DFT results

- a-Ta0.71Ba0.29Ox: r2SCAN (remark: a learned potential made the glass) static dielectric constant 16.663
- a-Sn0.72Al0.28Ox: r2SCAN (remark: a learned potential made the glass) static dielectric constant 13.095
- amorphous Hf56Ta20Si14La10 oxide: r2SCAN (remark: a learned potential made the glass) static dielectric constant 16.230
- amorphous aluminum boron silicon oxynitride (Al0.61B0.33Si0.06O0.781N0.499): r2SCAN (remark: a learned potential made the glass) static dielectric constant 7.553
- a-Ta0.77Ge0.13Bi0.1Ox: r2SCAN (remark: a learned potential made the glass) static dielectric constant 16.153
- amorphous Si-Al-O-N (cation ratio Si:Al = 86:14, N/(N+O) = 0.84): r2SCAN (remark: a learned potential made the glass) static dielectric constant 8.485
- a-Ta0.7Si0.3Ox: r2SCAN (remark: a learned potential made the glass) static dielectric constant 13.237
- a-Si0.66Zn0.23Ca0.11Ox: r2SCAN (remark: a learned potential made the glass) static dielectric constant 6.272
- amorphous Al58B42 oxynitride with 24% N: r2SCAN (remark: a learned potential made the glass) static dielectric constant 7.409
- a-Se0.52Ge0.22Si0.14Te0.12: r2SCAN (remark: a learned potential made the glass) static dielectric constant 9.706
- a-Ga0.79Ge0.21Ox: r2SCAN (remark: a learned potential made the glass) static dielectric constant 11.092
- a-Sn0.58Ga0.25Zn0.17Ox: r2SCAN (remark: a learned potential made the glass) static dielectric constant 13.177
- amorphous As13Se56Te31: r2SCAN+rVV10 (remark: a learned potential made the glass) static dielectric constant 22.9
- a-Se0.52As0.29Sb0.1In0.09: r2SCAN (remark: a learned potential made the glass) static dielectric constant 17.688
- a-Si0.57Al0.32B0.11Ox: r2SCAN (remark: a learned potential made the glass) static dielectric constant 4.607
- a-Si0.71Al0.15B0.14Ox: r2SCAN (remark: a learned potential made the glass) static dielectric constant 3.925
- a-Ta0.71Hf0.29Ox: r2SCAN (remark: a learned potential made the glass) static dielectric constant 19.501
- amorphous Ge20Se42Te38: r2SCAN+rVV10 (remark: a learned potential made the glass) static dielectric constant 21.0
- a-Sn0.55Zn0.21Mg0.17In0.07Ox: r2SCAN (remark: a learned potential made the glass) static dielectric constant 13.688
- amorphous silicon magnesium zirconium yttrium oxynitride (Si0.59Mg0.28Zr0.08Y0.05O1.34N0.237): r2SCAN (remark: a learned potential made the glass) static dielectric constant 8.203
- amorphous indium zinc oxide (In0.82Zn0.18O1.41): r2SCAN (remark: a learned potential made the glass) static dielectric constant 15.877
- a-Sn0.75W0.13In0.12Ox: r2SCAN (remark: a learned potential made the glass) static dielectric constant 14.708
- amorphous Al56B33Si11 oxide: r2SCAN (remark: a learned potential made the glass) static dielectric constant 6.347
- amorphous Y29Hf28Al25La18 oxide: r2SCAN (remark: a learned potential made the glass) static dielectric constant 18.961
- a-Al0.38Ca0.34Si0.28Ox: r2SCAN (remark: a learned potential made the glass) static dielectric constant 8.354
- a-Hf0.68La0.19Al0.07Zr0.06Ox: r2SCAN (remark: a learned potential made the glass) static dielectric constant 21.555
- amorphous silicon aluminum oxynitride (Si0.69Al0.31O0.922N0.615): r2SCAN (remark: a learned potential made the glass) static dielectric constant 7.036
- amorphous La61Hf20Sr19 oxide: r2SCAN (remark: a learned potential made the glass) static dielectric constant 24.017
- amorphous Sn66Ga23Zr11 oxide: r2SCAN (remark: a learned potential made the glass) static dielectric constant 14.078
- amorphous Zn49Ga34In17 oxide: r2SCAN (remark: a learned potential made the glass) static dielectric constant 13.616
- a-SiH (1.932 g/cc): r2SCAN (remark: a learned potential made the glass) static dielectric constant 9.783
- a-Hf0.53Lu0.47Ox: r2SCAN (remark: a learned potential made the glass) static dielectric constant 17.015